Computed values

We ran HSE on BaYSe2F [P4/mmm] and found that its calculated widest gap near the Fermi level is 2.395 eV and its calculated gap between filled and empty levels is 2.395 eV.

We ran r²SCAN+SOC on PoSe [P4/mmm] and found that its density of states within about 0.4 eV of the Fermi level is 0.610 states/eV per atom.

We ran GGA-PBEsol on a (110) slab of SnAu (about 15 Å thick) and found that its lattice constant a is 3.483 Å, its lattice constant b is 4.926 Å, its mean distance to the nearest neighbour is 2.961 Å and its height between the outermost atoms is 12.46 Å.

We ran r²SCAN on Sr2PdAg [P2_1/m] and found that its lattice constant a is 6.253 Å, its lattice constant b is 4.626 Å and its lattice constant c is 8.639 Å.

When Re substituting for Nb (12-fold site) in Nb5Te4 [I4/m] (1 in 25) is calculated with PET-MAD-S 1.6 (machine-learned potential), the substitution energy is 0.80 eV.

When Mg6Sn5Bi [C2/m] is calculated with r²SCAN+rVV10, the density of states within about 0.4 eV of the Fermi level is 0.378 states/eV per atom.

When Cu2HgSiSeTe3 [Cm] is calculated with r²SCAN, the lattice constant a is 8.556 Å, the lattice constant b is 8.584 Å, the lattice constant c is 7.162 Å, the density is 6.380 g/cm³, the mean distance to the nearest neighbour is 2.493 Å and the β of the conventional cell is 126.0 °.

We ran HSE on a neutral C interstitial in TiTaPt2Al4 [Pmm2] (32-atom cell) and found that its density of states within about 0.4 eV of the Fermi level is 0.394 states/eV per atom.

When a Si dopant on an In site (Si_In) in BaInSnH [P3m1] (1 in 9) is calculated with optB88-vdW (remark: doubtful: it includes the strain energy of another functional's geometry), the substitution energy is 0.61 eV.

When Hf5Ge3 [P6_3/mcm] is calculated with WC, the density of states within about 0.4 eV of the Fermi level is 0.506 states/eV per atom.

When W6Mo [I4/mmm] is calculated with EAM (force field), the elastic constant C44 is 151.9 GPa, the Poisson's ratio (Hill average) is 0.283, the longitudinal speed of sound in a polycrystal is 5.292 km/s, the transverse speed of sound in a polycrystal is 2.913 km/s and the elastic Debye temperature is 384.6 K.

When an ultrathin sheet of W2SeTe3 is calculated with r²SCAN+rVV10, the density of states within about 0.4 eV of the Fermi level is 0.193 states/eV per atom.

When the (110) surface of Ru4AuAl5 [P4/mmm] (8.6 Å film) is calculated with r²SCAN, the surface energy is 2.07 J/m².

When ZrAl17B36 [R-3m] is calculated with r²SCAN, the density of states within about 0.4 eV of the Fermi level is 0.104 states/eV per atom.

We ran r²SCAN on a neutral vanadium-site vacancy (v_V) (site 3 of 5) in V12Al3Ge [Pmmm] (32-atom cell) and found that its density of states within about 0.4 eV of the Fermi level is 1.225 states/eV per atom.

We ran MACE-MPA-0 (machine-learned potential) on the (100) surface of Pd2AuIn2 [P4/mbm] (3.7 Å film) and found that its surface energy is 0.89 J/m².

When a Ga dopant on a Cu site (Ga_Cu) in 2H-CuAlO2 [P6_3/mmc] (1 in 8) is calculated with HSE, the calculated gap between filled and empty levels is 0.658 eV.

We ran r²SCAN on a neutral Ir-site vacancy (V_Ir) (5-fold site) in La2Ir3AgGa4 [P-4m2] (30-atom cell, from the pure elements) and found that its defect formation energy is 1.42 eV.

When a neutral Au vacancy (next to 8 Au and 2 Cu) in SrAu11Cu [P-1] (26-atom cell) is calculated with r²SCAN, the density of states within about 0.4 eV of the Fermi level is 0.258 states/eV per atom.

We ran OFR2 on La3Co3Ni3As5P [P2] (far pair) and found that its density of states within about 0.4 eV of the Fermi level is 0.613 states/eV per atom.

We ran BEEF-vdW on the (101) surface of MoNi4 [I4/m] (11.9 Å film) and found that its density of states within about 0.2 eV of the Fermi level is 1.021 states/eV per atom.

When a (11-20) slab of PtAg3 (about 8 Å thick ({110} on the underlying cubic axes), with Cu for the outermost Ag) is calculated with HSEsol, the work function is 4.51 eV.

When the (110) surface of Pt5Al [P4/mmm] (3.9 Å film) is calculated with mBEEF, the work function is 5.61 eV.

We ran r²SCAN-L on a neutral B interstitial (B_i) in Sc3Ir3BGe2 [P31m] (27-atom cell, from the pure elements) (remark: doubtful: it includes the strain energy of another functional's geometry) and found that its defect formation energy is 0.68 eV.

When a Co dopant on a Ge site (Co_Ge) in thortveitite-type In2Ge2O7 [C2/m] (1 in 8) is calculated with r²SCAN, the lattice constant a is 6.655 Å, the lattice constant b is 8.860 Å, the lattice constant c is 4.958 Å, the mean distance from the doped site to its 4 nearest neighbours is 1.778 Å and the change in volume per atom is 0.076 %.

When a Mn dopant on a Pd site (Mn_Pd) in TaPd [P4/nmm] (1 in 16) is calculated with SevenNet-l3i5 (machine-learned potential), the substitution energy is 0.92 eV.

We ran rVV10 on a neutral Sn-site vacancy (V_Sn) (next to 6 Se) in ZrSn2SSe5 [Cm] (27-atom cell) (remark: doubtful: the cell, or its vacuum, may be too small for this result) and found that its density of states within about 0.4 eV of the Fermi level is 0.312 states/eV per atom.

We ran HSE12s on a neutral N-site vacancy (V_N) (next to 2 Hf and 4 Ti) in Hf3TiN4 [P4/mmm] (32-atom cell) and found that its density of states within about 0.4 eV of the Fermi level is 0.286 states/eV per atom.

We ran GGA-PBEsol on MnAuO3 [P2_1/m] (remark: not the ground state) and found that its net moment is 0.78 μB per atom.

When an Ag dopant on a Pd site (Ag_Pd) (site 1 of 2) in YPd4Au3 [Pmma] (1 in 16) is calculated with HSE (remark: doubtful: it includes the strain energy of another functional's geometry), the substitution energy is 0.63 eV.

We ran r²SCAN on Y3IrNi2Al3 [P31m] and found that its density of states within about 0.4 eV of the Fermi level is 0.729 states/eV per atom.

We ran LDA on a neutral Zn vacancy (site 3 of 4) in Mg3IrZn8 [Cm] (36-atom cell) (remark: doubtful: a label or description may not fit the structure that was computed) and found that its density of states within about 0.4 eV of the Fermi level is 0.245 states/eV per atom.